{"compound": "ordered ReSe1.5S0.5", "system": "sheet, on the lattice of Ta2Se3S", "method": "revPBE", "net spin moment [μ_B/atom]": 0.06}